DFT results

diamond-cubic germanium, In-S pair (In_{Ge}–S_{Ge}), at the measured lattice, charge 0, spin 1/2, about C3v symmetry, nucleus: Ge with 4 Ge at 2.45 to 2.46 Å, 3.92 Å from the atom with the most spin, mean of 6 alike by HSE06 (remark: the cell is far too small for this state; sensitive to the k-mesh; rough, as it's sensitive to the k-mesh; the isotropic part lacks core polarization) => principal HFCC A(⁷³Ge), smallest in magnitude -19.4 MHz, ⁷³Ge hyperfine principal value A_2 (ordered by magnitude) -19.9 MHz, germanium-73 hyperfine interaction along the principal axis of strongest coupling -21.3 MHz